Calculated properties

We ran HSE on YNa2AsO4 [P2/m] and found that its computed bandgap energy is 2.3 eV.
When Ga3Al5P8 [R3m] is calculated with r²SCAN, the cell length a is 3.868 Å, the c-axis lattice parameter is 75.78 Å, the mass per unit volume is 3.003 g cm⁻³ and the mean nearest-neighbour distance is 2.367 Å.